First-principles data

According to r²SCAN, Ti₃Co₂In₃ in P6̄2m has an optical absorption per unit volume of a small spherical particle in water between 400 and 700 nm of 13 μm²/μm³ and an optical absorption per unit volume of a small spherical particle in water between 700 and 1350 nm of 3.5 μm²/μm³.